Simulation summary

| formula | system | theory | remark | result |
|---|---|---|---|---|
| orthorhombic lead zirconium oxide | iron incorporated on the zirconium sublattice (Fe$_\text{Zr}$), μ$_{i}$ = μ$_{i}$(pure element) for every species | HSE06 | a hybrid suits this metal reservoir poorly; not checked against measurements | defect formation enthalpy with the Fermi energy at midgap 5.88 eV; equilibrium charge state for a mid-gap Fermi level -1 e; formation energy at the VBM for charge state +4 6.72 eV; formation energy at the VBM for charge state +3 6.77 eV; formation energy at the VBM for charge state -1 7.84 eV; formation energy at the VBM for charge state -2 10.33 eV |
| paraguanajuatite (bismuth triselenide) | interstitial platinum (Pt$_\text{i}$), μ$_{i}$ = μ$_{i}$(pure element) for every species | r2SCAN+rVV10 with HSE06 band edges | a lower state may be missing; not checked against measurements | defect formation enthalpy with the Fermi energy at midgap 1.03 eV; equilibrium charge state for a mid-gap Fermi level 0.00 e |